Simulation summary

Compound	System	Functional	Remark	Result
zinc-blende gallium phosphide	Ga-site Pt (PtGa), net spin 1 μB at charge 0 and 0 μB at charge -1	DFT (r2SCAN)	the spin is unsure; this method missed its lab check	transition level above valence band (0/-1) 0.74 eV; transition level below conduction band (0/-1) 1.11 eV
am-Ga₂O₃	Ga atom (bonded to 4 O; 2.87 Å from the defect) at an O vacancy holding two H (charge 0; as two H on metals; the missing O was bonded to 3 Ga; nearest metals Ga at 1.8 Å, Ga at 1.9 Å, Ga at 2.0 Å, Ga at 2.8 Å and Ga at 3.2 Å)	DFT (r2SCAN)	such values missed their lab check; a learned potential made the glass	quadrupole coupling C_Q of ⁷¹Ga 13.5 MHz; field-gradient asymmetry η 0.44
the reaction Cu(acac)2(g) + 15 H2O2(g) → Cu(s) + 2 CH2CO(g) + 6 CO2(g) + 20 H2O(g)	acac: acetylacetonate	rev-vdW-DF2	this method missed its lab check, putting depositions too far uphill	electronic reaction energy -43.85 eV; reaction free energy with each gas at 1 bar (200 °C) -52.45 eV; reaction free energy with each gas at 1 bar (300 °C) -54.12 eV; reaction free energy with each gas at 1 bar (400 °C) -55.75 eV
antipolar orthorhombic (Pbca) Hf₀.₂₅Zr₀.₇₅O₂ doped with 6.25 cat.% Al, charge-compensated by oxygen vacancies on 1.56% of the O sites	stress-free, one quasi-random Zr23Hf7Al2O63 cell	DFT-LDA	not checked against measurements	calculated band gap (counting any defect levels) 3.66 eV
chromium-doped wurtzite GaN (25% of cation sites)	stress-free, one quasi-random Ga36Cr12N48 cell, uniform polarization reversal through the layered hexagonal structure	DFT (r2SCAN)	not checked against measurements; a structure has almost no gap, so the k-mesh may be too coarse; an electronic state is unsure	switching barrier 281.3 meV per formula unit; energy of the reversed state relative to the start, with the dopants left in place 2.1 meV per formula unit
amorphous In-Ga-Zn oxide (In:Ga:Zn = 3:2:1)	O atom (bonded to 3 In and 1 Zn; 3.00 Å from the defect) at an O vacancy holding one H (charge -1; as H on metal; the missing O was bonded to 2 In, 1 Ga and 1 Zn; nearest metals Ga at 1.6 Å, In at 2.1 Å, In at 2.2 Å, Zn at 2.9 Å and Zn at 3.0 Å)	DFT (r2SCAN)	not checked against measurements; a learned potential made the glass; it may ionize in a larger cell; metals trap two of the electrons, and in HSE06 such forms are almost never as stable as charge +1; without the cell's charged background, about 0.2 eV higher per unit of positive charge; with the core hole its sign may differ	initial-state O 1s binding-energy shift (relative to its element's mean in the defect-free film) -0.15 eV; initial-state O 1s binding-energy shift (relative to the same atom without the defect) -0.25 eV
bare InP(110) surface	O atom (bonded to C, and to In of the surface; accepting an H bond from O) of intact adsorbed hexafluoroacetylacetone (enol), coverage 0.68 per nm²	PBEsol ΔSCF on r2SCAN+rVV10 geometries	its lab check passed, but had no case like this	core-level O 1s binding energy (from the vacuum level of the adsorbate-free surface, calibrated to one measured line) 536.14 eV
a-Ga-Zn-O (cation ratio Ga:Zn = 1:1)	Zn atom (bonded to 4 O; to 3 O without the defect; 3.94 Å from the defect) at an O vacancy with one H 3.9 Å away (charge -1; as H on metal; the missing O was bonded to 3 Ga; the metals nearest to the vacant site are Ga at 1.3 Å, Ga at 1.5 Å, Zn at 1.8 Å, Zn at 3.2 Å and Zn at 3.3 Å)	HSE06 on r2SCAN geometries	such values missed their lab check; a learned potential made the glass; metals trap two of the electrons	quadrupole coupling C_Q of ⁶⁷Zn 32.2 MHz